First-principles data

r²SCAN run on IrNb₆W [Amm2] finished: DOS at EF = 0.52 per eV per atom
r²SCAN run on AuCuO₂ [C2/m] finished: calculated energy band gap = 0.00 eV
r²SCAN run on AgMgSn [I4/mmm] finished: Ag 4d projected DOS at the Fermi level (states/eV per Ag atom) = 0.026, Sn 5s projected DOS at the Fermi level (states/eV per Sn atom) = 0.086, Sn 5p projected DOS at the Fermi level (states/eV per Sn atom) = 0.42
r²SCAN run on AuGa₂YZn [I4̄m2] (remark: metallic, and in good metals electrons carry most of the heat) finished: B/G ratio = 2.53, vl = 4.16 km/s, vt = 2.11 km/s, average sound velocity = 2.37 km/s, Debye temperature θD = 266 K, κ_min = 0.66 W m⁻¹ K⁻¹
r²SCAN run on B₂BaO₆Pu [R3̄] finished: magnetisation μ0M = 0.33 T
r2SCAN+U run on Bi2MnFeO6 [P1] finished: electron occupation of the 6s subshell per bismuth atom = 1.8, VBM-referenced center of mass of the occupied Bi 6s partial DOS = -8.87 eV, electron occupation of the 6p subshell per bismuth atom = 1.3, VBM-referenced center of mass of the occupied Bi 6p partial DOS = -4.09 eV, electron occupation of the 3d subshell per manganese atom = 4.9, VBM-referenced center of mass of the occupied Mn 3d partial DOS = -3.61 eV
r²SCAN run on AlSiY₂ [Pmc2₁] finished: ⟨q_Bader⟩(Y) = 1.50 e, ⟨q_Bader⟩(Al) = -0.50 e, ⟨q_Bader⟩(Si) = -2.49 e
r2SCAN+rVV10 run on S₃ScTl₃ [P2₁/m] finished: electron occupation of the 6s subshell per thallium atom = 1.8, VBM-referenced center of mass of the occupied Tl 6s partial DOS = -4.63 eV, electron occupation of the 6p subshell per thallium atom = 1.1, electron occupation of the 3d subshell per scandium atom = 1.6, electron occupation of the 3p subshell per sulfur atom = 4.7, VBM-referenced center of mass of the occupied S 3p partial DOS = -2.39 eV
r²SCAN run on Hf₂Nb₂Zn [I4/mmm] finished: shortest Nb–Nb distance = 2.80 Å, shortest Hf–Zn distance = 2.90 Å
r²SCAN run on Cu₃S₃SeSi [Cm] finished: CIE 1976 lightness = 46, CIE 1976 a* coordinate = 0.00, b* coordinate in CIELAB colour space = -12, C* value in CIELAB color space = 12
r2SCAN+rVV10 run on Cu₄Te₄Zr [I4̄2m] finished: ⟨V_Bader⟩(Cu) = 16.7 Å3, ⟨V_Bader⟩(Zr) = 15.2 Å3, ⟨V_Bader⟩(Te) = 34.4 Å3
r2SCAN+rVV10 run on I₃K₄O₂Rb₃ [Immm] finished: effective mass of electrons along the crystallographic b axis = 0.32 m_0, electron mass parallel to the a-axis = 0.38 m_0, electron mass parallel to the c-axis = 0.39 m_0